Compound, System, Theory, Remark, "E_rem, lowest value among the sites found, any ligands sourced from the surface [eV]"
"β-Si3N4(10-10) with 4.5 NH2 and 4.5 NH per nm², after adsorbing 6.0 HF per nm²", "removal of one surface atom as NH3(g), 1.32 nm² cell", RPBE//r2SCAN+rVV10, not checked against measurements; an upper bound, 0.20
"4H polytype SiC(112̄0), adsorbed F coverage 7.5 nm⁻² on the initially clean surface", "removal of one surface atom as SiF(g), 1.07 nm² surface cell", RPBE//r2SCAN+rVV10, not checked against measurements; an upper bound, 3.25
"rearranged form of fluorinated hexagonal La₂O₃(0001), with F, after adsorbing 1.7 HF per nm²", "removal of one surface atom as H2O(g), 1.20 nm² surface cell", r2SCAN+rVV10, "not checked against measurements; a rebuilt layer, which a real surface needn't reach; an upper bound", 1.47
"(2×1) Si(100) with Br on every dimer atom, one each, after 0.8 nm⁻² of the Br is displaced by F", "removal of one surface atom as SiF(g), 1.18 nm² surface cell", RPBE//r2SCAN+rVV10, not checked against measurements; an upper bound, 5.11